{"compound": "OH-terminated α-cristobalite SiO₂(101) with 4.9 single Si-OH groups per nm²", "system": "band of the rock of CH3 bonded to Si (the lower in wavenumber of 2 such; 3 modes per cell) at the reacting site after the step O-H* + SiMe3(NC4H8) → O-SiMe2(NC4H8)* + CH4, 1.6 nm² cell", "method": "DFT (PBEsol)", "remark": "not checked against measurements; the product may have lower forms; less sure, as it couples to atoms that were held; rough, from few k-points", "infrared band strength per cell, summed over the two in-plane axes [km/mol]": 99}